formula	space group	case	measured	functional	remark	result
In2Hf4BN	P-3m1, no. 164	-	-	optB88-vdW	-	density of states N(E) averaged over approximately EF ± 0.2 eV 0.367 states/eV per atom
BaTiO3	Pm	-	BaTiO3 (perovskite, P4mm): band gap = 3.3 eV (approximate)	DFT-PBEsol	-	theoretical widest band gap in the vicinity of the Fermi level 1.849 eV; theoretical energy separation between the highest filled and lowest empty states 1.849 eV
MgSnSi2O6	R3	sheet, 1 layer	-	SevenNet-l3i5+D3(BJ) (machine-learned potential)	-	cleavage energy 0.30 J/m^2
Ra2TeH2	-	(101)-oriented slab, approximately 8 Å thick, indexed in the ordered unit cell, with F on the outermost H sites	-	DFT-PBEsol	-	theoretical VBM–CBM gap 1.78 eV
GaCu2Hf2(101)	P4/mbm, no. 127	film 13.2 angstroms in thickness	-	AM05	-	theoretical VBM–CBM gap 0.00 eV
NbBa2O4(001)	I4/mmm, no. 139	film 6.6 angstroms in thickness	-	MACE-MPA-0 (machine-learned potential)	-	surface energy γ 0.33 J/m^2
MoW4Nb(010)	Amm2, no. 38	film 9.5 angstroms in thickness	-	hybrid DFT (HSE06)	doubtful: it includes the strain energy of another functional's geometry	surface energy γ 4.14 J/m^2
Al4InAs2Sb3	Cm, no. 8	-	-	mTASK	-	threshold energy for strong absorption (10 per micrometer) 3.086 eV; reflectance R at λ = 589 nm 25.47 %; real refractive index (589 nm) 3.037; extinction coefficient at 589 nm 0.031; real refractive index (193 nm) 1.643; extinction coefficient at 193 nm 2.773
Y3PBi2(10-10)	P-3m1, no. 164	film 7.3 angstroms in thickness	-	DFT (r2SCAN)	-	E_vac − EF 3.06 eV
PtSiS(100)	Pca21, no. 29	film 8.6 angstroms in thickness	-	hybrid DFT (HSE06)	doubtful: it includes the strain energy of another functional's geometry	surface energy γ 1.32 J/m^2
PdLaMgSi2(100)	I-4m2, no. 119	film 12.5 angstroms in thickness	-	TASK	-	theoretical VBM–CBM gap 0.00 eV
Au2MgCa	R-3m, no. 166	-	-	PET-OMAD-S (machine-learned potential)	-	isotropic shear modulus μ (Hill approximation) 23.08 GPa; polycrystalline Young's modulus (Hill) 59.06 GPa; c11 112.2 GPa; c12 52.54 GPa; c13 30.71 GPa; c33 35.51 GPa